DFT results

monoclinic Bi(OH)Te·2H2O (space group Cm) by DFT-HSE06 -> theoretical least direct gap 1.97 eV
monoclinic AuSr2O3 (space group C2/m) by r2SCAN+rVV10 -> net magnetic moment 0.00 μB per atom